First-principles data

- cubic diamond (carbon), Si$_{\mathrm{C}}$-N$_{\mathrm{C}}$ complex, charge state -1, Cs symmetry: DFT-r2SCAN interatomic distance d_N–C from the defect N, averaged over 2 adjacent C atoms 1.380 Å, silicon–nitrogen bond distance in the defect center 1.616 Å, total magnetic moment (spin contribution) 0 μ_B